Calculated properties

The Pt_Si–Te_Si complex in diamond cubic silicon (charge 0, atom: Te with 1 Pt at 2.57 Å and 3 Si at 2.57 Å, part of the defect) was studied in HSE06 ΔSCF on r2SCAN geometries (remark: such values missed their lab check, which had only other elements; the ground state's spin is unsure; one k-point can split like atoms by about 0.3 eV), where its Te 3d binding energy minus that of tellurium substituting for silicon in charge state +2 equals -1.12 eV.